Q: What does r²SCAN+rVV10 give for RuCp2 adsorbed on fluorinated MgO(111), with 13.1 bridging F per nm² (associative (non-dissociative) adsorption at 1.09 nm⁻²)?
A: The d_min(C_ads···Mg_surf), nonbonded is 3.75 Å.